[Fe(C$_{5}$H$_{7}$O$_{2}$)(H$_{2}$O)$_{4}$]+ in water (octahedral, quintet, ligand bound by 2 carbonyl O; ligand, in any protonation state: acetylacetonate) was studied in ωB97M-V/SMD//B3LYP-D4 with no outer waters, where its Wiberg bond order from Fe to the ligand's carbonyl O equals 0.23 and its WBI for the Fe–O$_{water}$ bond equals 0.14. [Fe(C$_{4}$H$_{5}$NO$_{2}$)(OH)(H$_{2}$O)$_{4}$]²⁺(aq) (octahedral, sextet, ligand bound by 1 carbonyl O, protonated at amide N; ligand, in any protonation state: succinimidate) was studied in ωB97M-V/SMD//B3LYP-D4 with no outer waters, where its Wiberg bond order from Fe to the ligand's carbonyl O equals 0.24, its Fe-OH bond order (Wiberg) equals 0.67, its minimum Fe–water Wiberg bond order equals 0.17 and its max. WBI(Fe–OH2) equals 0.22.